DFT results

DFT-PBEsol gives the cesium potassium palladium selenide CsKPdSe2 (Imm2) a frequency of the lowest Γ-point optical mode (negative values denote imaginary frequencies) of 51.80 cm^-1. DFT-PBEsol predicts that Ni4Pd3In3 (P2/m) has a frequency of the lowest Γ-point optical mode (negative values denote imaginary frequencies) of 67.96 cm^-1. DFT-PBEsol predicts that CaCu2Sn2 (Cmcm) has a frequency of the lowest Γ-point optical mode (negative values denote imaginary frequencies) of -33.33 cm^-1. DFT-PBEsol predicts that the Zr-Ta-In compound Zr3Ta3In2 (I4mm) has a frequency of the lowest Γ-point optical mode (negative values denote imaginary frequencies) of 78.06 cm^-1. PBEsol+D3(BJ) gives RbMgAuTe2 (I-4m2) a frequency of the lowest Γ-point optical mode (negative values denote imaginary frequencies) of 39.21 cm^-1. MACE-MPA-0 (machine-learned potential) gives Ru2Rh4Ni5 (P-1) a frequency of the lowest Γ-point optical mode (negative values denote imaginary frequencies) of 108.6 cm^-1. DFT-PBEsol gives the cadmium tin sulfide CdSnS (P21/m) a frequency of the lowest Γ-point optical mode (negative values denote imaginary frequencies) of 38.50 cm^-1. PET-OMat-S (machine-learned potential) predicts that Sn3STe2 (Cm) has a frequency of the lowest Γ-point optical mode (negative values denote imaginary frequencies) of 43.21 cm^-1. DFT-PBEsol gives Hf2FeIr2NiAl2 (P-4m2) a frequency of the lowest Γ-point optical mode (negative values denote imaginary frequencies) of 94.82 cm^-1. Stillinger-Weber (force field) predicts that ordered Zn0.6Hg0.4S0.8Te0.2 (Imm2) has a frequency of the lowest Γ-point optical mode (negative values denote imaginary frequencies) of 38.31 cm^-1. DFT-r2SCAN predicts that the yttrium silver silicide YAgSi (P63/mmc) has a frequency of the lowest Γ-point optical mode (negative values denote imaginary frequencies) of -85.23 cm^-1. rVV10 predicts that C8H6N2S6 (P21/c) has a frequency of the lowest Γ-point optical mode (negative values denote imaginary frequencies) of 24.20 cm^-1. optB88-vdW gives GaBN2 (R3m) a frequency of the lowest Γ-point optical mode (negative values denote imaginary frequencies) of 258.2 cm^-1. SevenNet-0 (machine-learned potential) gives CaSiOSe2 (P212121) a frequency of the lowest Γ-point optical mode (negative values denote imaginary frequencies) of 48.03 cm^-1. BEEF-vdW gives C18H10Cl2N2O4 (P21/c) a frequency of the lowest Γ-point optical mode (negative values denote imaginary frequencies) of 28.50 cm^-1. SevenNet-l3i5 (machine-learned potential) gives Co7Ge3Si (P-6m2) a frequency of the lowest Γ-point optical mode (negative values denote imaginary frequencies) of -31.63 cm^-1. DFT (LDA) predicts that the lithium cadmium silicide Li2CdSi (Fm-3m) has a frequency of the lowest Γ-point optical mode (negative values denote imaginary frequencies) of 142.6 cm^-1. DFT-r2SCAN gives Hf4N2O5 (I4cm) a frequency of the lowest Γ-point optical mode (negative values denote imaginary frequencies) of 99.36 cm^-1. PET-OMat-S (machine-learned potential) gives ordered NbNiGe0.5Si0.5 (Pmc21) a frequency of the lowest Γ-point optical mode (negative values denote imaginary frequencies) of 95.41 cm^-1. PET-MAD-S 1.6 (machine-learned potential) predicts that ordered Sn3.5Si0.5Pb3 (R3m) has a frequency of the lowest Γ-point optical mode (negative values denote imaginary frequencies) of 14.90 cm^-1. MACE-MPA-0 (machine-learned potential) predicts that the Ni-Ir compound Ni3Ir (Immm) has a frequency of the lowest Γ-point optical mode (negative values denote imaginary frequencies) of -106.5 cm^-1. DFT-PBEsol predicts that Ag2HgSiS4 (Pmn21) has a frequency of the lowest Γ-point optical mode (negative values denote imaginary frequencies) of 24.85 cm^-1, an absorption edge at α = 10 μm⁻¹ of 2.170 eV, a reflectivity R(λ = 589 nm) of 28.29 %, a refractive index at 589 nm of 3.214, a k at 589 nm of 0.410 and a refractive index at 193 nm of 2.031. HSE06+D3 predicts that CClN (Pmmn) (at 3 GPa) has a frequency of the lowest Γ-point optical mode (negative values denote imaginary frequencies) of 87.45 cm^-1. PET-OMAD-S (machine-learned potential) gives ordered InAs0.125P0.375Sb0.5 (C2) a frequency of the lowest Γ-point optical mode (negative values denote imaginary frequencies) of 36.91 cm^-1. DFT-PBEsol predicts that AlNbO4 (aluminum orthoniobate) (P21212) (+0.5% equibiaxial strain in (100)) has a frequency of the lowest Γ-point optical mode (negative values denote imaginary frequencies) of 131.5 cm^-1, a one-third of the trace of the high-frequency dielectric tensor of 5.525 and a long-wavelength index of refraction (isotropic average) of 2.351. DFT-HSE06 gives the Ta-Cr-Mo compound Ta5Cr4Mo (P4/mmm) a frequency of the lowest Γ-point optical mode (negative values denote imaginary frequencies) of -35.32 cm^-1. PET-OMat-S+D3(BJ) (machine-learned potential) gives RbAlS2 (P42/m) a frequency of the lowest Γ-point optical mode (negative values denote imaginary frequencies) of 33.63 cm^-1. PET-OMat-S (machine-learned potential) predicts that Pd3Ni7 (C2/m) has a frequency of the lowest Γ-point optical mode (negative values denote imaginary frequencies) of 92.53 cm^-1. rVV10 predicts that CSe2 (carbon diselenide) (P42/mnm) (at 1.5 GPa) has a frequency of the lowest Γ-point optical mode (negative values denote imaginary frequencies) of 46.33 cm^-1. DFT-r2SCAN gives the Pd-In-Bi compound Pd2In3Bi (Fmm2) a frequency of the lowest Γ-point optical mode (negative values denote imaginary frequencies) of 63.95 cm^-1. MACE-MPA-0 (machine-learned potential) gives the Mo-Rh-Ni compound Mo4Rh3Ni3 (P3m1) a frequency of the lowest Γ-point optical mode (negative values denote imaginary frequencies) of -40.39 cm^-1. PET-OMAD-S (machine-learned potential) predicts that the silver silicide Ag5Si3 (C2/m) has a frequency of the lowest Γ-point optical mode (negative values denote imaginary frequencies) of 25.08 cm^-1.